We ran HSE06 + SOC on electron transport in chalcopyrite MgSiP2 (space group I-42d) and found that its thermoelectric power (TEP) at 300 K with doping of 1e+18 per cubic centimetre is -356 uV/K, its thermoelectric power (TEP) at 300 K with doping of 1e+19 per cubic centimetre is -171 uV/K and its thermoelectric power (TEP) at 300 K with doping of 1e+20 per cubic centimetre is -49 uV/K.